Calculated properties

Within ωB97M-V//ωB97X-D3(BJ), the gas-phase ligand exchange WOF4 + SiCl(CH3)3 → WOClF3 + SiF(CH3)3 (remark: not checked against measurements) is found to have an enthalpy of the singlet transition state relative to the separated reactants at 298 K of 51.8 kJ/mol. Within ωB97M-V//ωB97X-D3(BJ), the gas-phase oxygen transfer Ir(C2H4)(acac) + N2O → IrO(C2H4)(acac) + N2 (acac: acetylacetonate) (remark: this method missed its lab check on activation energies; spin-contaminated; strong spin-orbit coupling is left out; a far lower saddle may exist) is found to have an enthalpy of the singlet transition state relative to the separated reactants at 298 K of -2.0 kJ/mol. Within r²SCAN-D4//ωB97X-D3(BJ), the gas-phase reaction MoCp2 + Si(OOH)(OSiH3)3 → MoH(OOSi(OSiH3)3)Cp2 (second reactant: a molecular model of a hydroperoxide; surface modeled: silica) (remark: not checked against measurements) is found to have a ΔH‡ (298 K, triplet path, vs. separated reactants) of 16.9 kJ/mol. the gas-phase protolysis TiCpCl3 + HCOOH → Ti(HCOO)Cl3 + CpH was studied in PW6B95-D3(BJ)//ωB97X-D3(BJ) (remark: the same calculation in ωB97M-V missed its lab check on activation energies), where its enthalpy of the singlet transition state relative to the separated reactants at 298 K equals 133.7 kJ/mol. the gas-phase protolysis Ni(CH2CHCH2)Cp + CH3C(O)OH → Ni(CH3C(O)O)Cp + CH3CHCH2 was studied in ωB97M-V//ωB97X-D3(BJ) (remark: this method missed its lab check on activation energies; spin-contaminated; part of the path wasn't followed, so the barrier may be higher), where its enthalpy of the singlet transition state relative to the separated reactants at 298 K equals 70.4 kJ/mol. the gas-phase oxidative addition RhCl(CO) + H2S → RhH(SH)Cl(CO) was studied in PW6B95-D3(BJ)//ωB97X-D3(BJ) (remark: the same calculation in ωB97M-V missed its lab check on activation energies), where its enthalpy of the singlet transition state relative to the separated reactants at 298 K equals -70.0 kJ/mol. the gas-phase addition Mo((CH3)3CN)2Cl2 + HCl → Mo((CH3)3CNH)((CH3)3CN)Cl3 was studied in PW6B95-D3(BJ)//ωB97X-D3(BJ) (remark: not checked against measurements), where its enthalpy of the singlet transition state relative to the separated reactants at 298 K equals 8.7 kJ/mol. the gas-phase abstraction Cu(P(CH3)3)(acac) + NH2 → Cu(P(CH2)(CH3)2)(acac) + NH3 (acac: acetylacetonate) was studied in r²SCAN-D4//ωB97X-D3(BJ) (remark: the same calculation in ωB97M-V missed its lab check on activation energies; the saddle lies below the separated products), where its activation enthalpy at 298 K relative to the separated reactants on the doublet surface equals -45.3 kJ/mol. the gas-phase oxidative addition of PH3 to Pt(CH3)2 to form PtH(CH3)2(PH2) was studied in CCSD(T)//ωB97X-D3(BJ) (remark: the same calculation in ωB97M-V missed its lab check on activation energies; a lower saddle may exist; strong spin-orbit coupling is left out; its basis overbinds saddles with such heavy atoms, so the barrier is probably too low), where its ΔH‡ (298 K, triplet path, vs. separated reactants) equals 124.8 kJ/mol. the gas-phase abstraction Sc(Me-amd)3 + H → Sc(CH3NC(CH3)NCH2)(Me-amd)2 + H2 (Me-amd: N,N'-dimethylacetamidinate) was studied in ωB97M-V//ωB97X-D3(BJ) (remark: this method missed its lab check on activation energies), where its activation enthalpy at 298 K relative to the separated reactants on the doublet surface equals 6.2 kJ/mol. the gas-phase oxygen transfer Ir(EtCp)(CO) + N2O → IrO(EtCp)(CO) + N2 was studied in r²SCAN-D4//ωB97X-D3(BJ) (remark: the same calculation in ωB97M-V missed its lab check on activation energies; strong spin-orbit coupling is left out; a far lower saddle may exist), where its ΔH‡ (298 K, triplet path, vs. separated reactants) equals 41.1 kJ/mol. the vapor-phase ligand metathesis of WBr5 with GeH4 giving WHBr4 and GeH3Br was studied in PBE0-D3(BJ)//ωB97X-D3(BJ) (remark: not checked against measurements; strong spin-orbit coupling is left out), where its activation enthalpy at 298 K relative to the separated reactants on the doublet surface equals 54.2 kJ/mol. the gas-phase insertion Si(CH3)3(N(CH3)2) + SiHCl → CH3N(CH3)Si(CH3)2SiHClCH3 was studied in r²SCAN-D4//ωB97X-D3(BJ) (remark: the same calculation in ωB97M-V missed its lab check on activation energies), where its enthalpy of the singlet transition state relative to the separated reactants at 298 K equals 24.1 kJ/mol. Within PBE0-D3(BJ)//ωB97X-D3(BJ), the gas-phase reaction of the acetylacetonate complex Ir(acac)(CO)2 with PH3 to form Ir(PH2)(CO)2 and enol acetylacetone (Hacac: acetylacetone (enol), acac: acetylacetonate) (remark: the same calculation in ωB97M-V missed its lab check on activation energies; the saddle lies below the separated products) is found to have an enthalpy of the singlet transition state relative to the separated reactants at 298 K of 42.5 kJ/mol. Within PW6B95-D3(BJ)//ωB97X-D3(BJ), the gas-phase oxidative addition MoI4 + H2 → MoH2I4 (remark: the same calculation in ωB97M-V missed its lab check on activation energies; the saddle lies below the product) is found to have an enthalpy of the singlet transition state relative to the separated reactants at 298 K of 106.2 kJ/mol. the vapor-phase ligand metathesis of RhF6 with BCl3 giving RhClF5 and BCl2F was studied in PW6B95-D3(BJ)//ωB97X-D3(BJ) (remark: not checked against measurements), where its enthalpy change from separated reactants to the quartet-path TS at 298 K equals -69.0 kJ/mol.